Simulation summary

initially clean Ru(0001) after adsorption of 7.9 O atoms per nm², simulation cell with a 0.76 nm² cross-section parallel to the surface by r2SCAN+rVV10 (remark: from a provisional projection) → mean ICOHP of the intact back bonds to Ru before the modification (surface Ru bonded to 1 O of the added atoms) -1.57 eV, mean ICOHP of the intact back bonds to Ru after the modification (surface Ru bonded to 1 O of the added atoms) -1.42 eV
H-covered RuAl(110) at a coverage of 8.0 H atoms/nm², starting from the clean surface, simulation cell with a 1.00 nm² cross-section parallel to the surface by r2SCAN+rVV10 (remark: from a provisional projection; r2SCAN+rVV10's magnetism here may be an artefact) → mean ICOHP of the intact back bonds to Ru before the modification (surface Al bonded to 2 H of the added atoms) -1.89 eV, mean ICOHP of the intact back bonds to Ru after the modification (surface Al bonded to 2 H of the added atoms) -1.66 eV